Simulation summary

r2SCAN+rVV10 predicts that rutile-type SnO2(110) with an adsorbed coverage of 4.7 H per nm² on the initially bare surface (1.29 nm² cell) (remark: a rebuilt layer, which a real surface needn't reach; electrons probably enter the slab's conduction band, so it's sensitive to the cell and method; sensitive to the slab's thickness) has a ΔE_vac vs. the unmodified surface (referenced to the potential deep in the slab) of -2.04 eV.

rev-vdW-DF2//r2SCAN+rVV10 gives 4H-SiC(000-1) with one H per top C atom, after an uptake of 3.1 HF nm⁻² (0.98 nm² cell) (remark: a rebuilt layer, which a real surface needn't reach; on the hexagonally stacked one of this polytype's two terraces; r2SCAN+rVV10 missed its lab check on level shifts) a ΔE_vac vs. the unmodified surface (referenced to the potential deep in the slab) of 0.82 eV.

r2SCAN+rVV10 predicts that initially bare InP(110), after adsorbing 6.1 HCl per nm² (1.47 nm² cell) (remark: a rebuilt layer, which a real surface needn't reach; this method missed its lab check on level shifts) has a ΔE_vac vs. the unmodified surface (referenced to the potential deep in the slab) of 1.59 eV.

rev-vdW-DF2//r2SCAN+rVV10 predicts that a rearranged form of bare β-Si3N4(0001), after adsorbing 9.3 HF per nm² (1.50 nm² cell) (remark: a rebuilt layer, which a real surface needn't reach) has a ΔE_vac vs. the unmodified surface (referenced to the potential deep in the slab) of -0.94 eV.

rev-vdW-DF2//r2SCAN+rVV10 predicts that the (0001) surface of AlN, three quarters of its topmost aluminum atoms capped by OH and the remainder by H2O, following adsorption of 8.0 HCl per square nanometer (1.00 nm² cell) (remark: a rebuilt layer, which a real surface needn't reach; the polar slab has an unscreened field; the starting surface has a lower form) has a ΔE_vac vs. the unmodified surface (referenced to the potential deep in the slab) of 1.45 eV.

HSE06//r2SCAN+rVV10 gives Ge(100)-(2×1):H (one H on each dimer atom) with 0.8 H per nm² replaced by F (1.28 nm² cell) (remark: r2SCAN+rVV10 missed its lab check on level shifts) a ΔE_vac vs. the unmodified surface (referenced to the potential deep in the slab) of 0.31 eV.

HSE06//r2SCAN+rVV10 predicts that the (0001) surface of GaN, three quarters of its topmost gallium atoms capped by OH and the remainder by H2O, following adsorption of 3.8 HF per square nanometer (1.05 nm² cell) (remark: a rebuilt layer, which a real surface needn't reach; the polar slab has an unscreened field; the starting surface has a lower form) has a ΔE_vac vs. the unmodified surface (referenced to the potential deep in the slab) of 0.78 eV.

HSE06//r2SCAN+rVV10 predicts that the clean amorphous Al2O3 surface after O-to-S exchange at 2.7 sites per nm² (1.11 nm² cell) (remark: a rebuilt layer, which a real surface needn't reach; one patch of a glass that a learned potential made) has a ΔE_vac vs. the unmodified surface (referenced to the potential deep in the slab) of 0.56 eV.

rev-vdW-DF2//r2SCAN+rVV10 gives pristine rutile TiO2(110) after adsorption of 7.8 HBr/nm² (1.15 nm² cell) (remark: a rebuilt layer, which a real surface needn't reach; sensitive to the slab's thickness) a ΔE_vac vs. the unmodified surface (referenced to the potential deep in the slab) of 1.19 eV.

RPBE//r2SCAN+rVV10 gives F-adsorbed GaAs(110) (θ = 1.5 F/nm², initially adsorbate-free surface) (1.35 nm² cell) (remark: a rebuilt layer, which a real surface needn't reach; r2SCAN+rVV10 missed its lab check on level shifts) a ΔE_vac vs. the unmodified surface (referenced to the potential deep in the slab) of 0.26 eV.

HSE06//r2SCAN+rVV10 predicts that pristine rutile GeO2(110) after adsorption of 5.6 HCl/nm² (1.07 nm² cell) (remark: sensitive to the slab's thickness) has a ΔE_vac vs. the unmodified surface (referenced to the potential deep in the slab) of 0.04 eV.

RPBE//r2SCAN+rVV10 gives initially bare Cu2O(111), after adsorbing 7.3 HBr per nm² (1.24 nm² cell) (remark: a rebuilt layer, which a real surface needn't reach) a ΔE_vac vs. the unmodified surface (referenced to the potential deep in the slab) of 0.20 eV.

RPBE//r2SCAN+rVV10 predicts that initially bare m-WO3(001) at an oxygen replacement density of 5.5 nm⁻², with 2 Br taking the place of each O (1.08 nm² cell) (remark: a rebuilt layer, which a real surface needn't reach) has a ΔE_vac vs. the unmodified surface (referenced to the potential deep in the slab) of -0.03 eV.

r2SCAN+rVV10 gives the rearranged fluorinated (0001) surface of hexagonal La2O3, with F, after uptake of 3.3 HF per nm² (1.20 nm² cell) (remark: a rebuilt layer, which a real surface needn't reach) a ΔE_vac vs. the unmodified surface (referenced to the potential deep in the slab) of -0.17 eV.

RPBE//r2SCAN+rVV10 predicts that initially bare amorphous InGaZnO4, after replacing 7.7 O per nm² by S (1.16 nm² cell) (remark: a rebuilt layer, which a real surface needn't reach; one patch of a glass that a learned potential made; the slab may be too thin) has a ΔE_vac vs. the unmodified surface (referenced to the potential deep in the slab) of 0.55 eV.

HSE06//r2SCAN+rVV10 predicts that fluorinated MgO(111) (13.1 bridging F nm⁻²) with 4.4 HF nm⁻² adsorbed (0.92 nm² cell) (remark: a rebuilt layer, which a real surface needn't reach) has a ΔE_vac vs. the unmodified surface (referenced to the potential deep in the slab) of -0.95 eV.

HSE06//r2SCAN+rVV10 gives Si(111)-F surface with 6.9 nm⁻² of additional adsorbed F on top of one F per top Si atom (1.15 nm² cell) (remark: a rebuilt layer, which a real surface needn't reach; r2SCAN+rVV10 missed its lab check on level shifts) a ΔE_vac vs. the unmodified surface (referenced to the potential deep in the slab) of -0.11 eV.